Computed values

Within ωB97M-V/SMD//B3LYP-D4, Ge–O scission by OH⁻(aq) in the Ge(OH)3-OSiH3 cluster representing the oxide of SiGe (no further explicit waters, etchant at 1 mol/L, associative path) (remark: this method missed its lab check; with so few waters the barrier may be far off) is found to have a Gibbs energy barrier at 25 °C (largest rise from the reactants or any minimum reached first) of 41.9 kJ/mol and a log10 of the Eyring rate per bond in s⁻¹ (25 °C, 1 mol/L of etchant) of 5.5.

H3PO4-mediated W–O bond scission in the WO3 model cluster WO2(OH)-OWO2OH in water (2 further explicit waters, etchant at 1 mol/L, a path on which the metal first binds the new group) was studied in r2SCAN-D4/SMD//B3LYP-D4 (remark: this method missed its lab check; the metal has fewer neighbors than in many solids, so may react far more easily than its film; the metal may hold too few waters; ωB97M-V's barriers on metals are below measured ones; forms with a further bridge, which can be much lower, were left out), where its Gibbs energy barrier at 25 °C (largest rise from the reactants or any minimum reached first, even off the path) equals 32.5 kJ/mol and its log10 of the Eyring rate per bond in s⁻¹ (25 °C, 1 mol/L of etchant) equals 7.1.

Within r2SCAN-D4/SMD//B3LYP-D4, the rupture of the Si–N linkage of Si(NH2)2F–N(SiH3)2 (a molecular model of silicon nitride) by H3PO4 and H3O⁺ acting together in water (3 further explicit waters, etchant at 1 mol/L, its parts already together, associative path) (remark: this method missed its lab check; probably overstates the barrier, as another protonated group would leave first; ωB97M-V's Si-N barriers are far below those from measured etch rates) is found to have a Gibbs energy barrier at 25 °C (largest rise from the reactants or any minimum reached first) of 19.2 kJ/mol and a log10 of the Eyring rate per bond in s⁻¹ (25 °C, 1 mol/L of preassociated etchant) of 9.4.

Within ωB97M-V/C-PCM//B3LYP-D4, Si–C bond breaking by HF molecules in aqueous solution for SiF3–C2H5, a cluster model of an unexposed or plasma-treated low-k dielectric film (3 further explicit waters, etchant at 1 mol/L, associative path) (remark: this method missed its lab check) is found to have a Gibbs energy barrier at 25 °C (largest rise from the reactants or any minimum reached first) of 144.8 kJ/mol and a log10 of the Eyring rate per bond in s⁻¹ (25 °C, 1 mol/L of etchant) of -12.6.